Computed values

formula & symmetry & case & method & lowest optical-branch frequency at the BZ center (negative for an imaginary mode) [cm^-1] \\
\hline
TiTa2Al9 & Fmmm & +1% biaxial strain in the (001) plane & PET-OMat-S (machine-learned potential) & 81.26 \\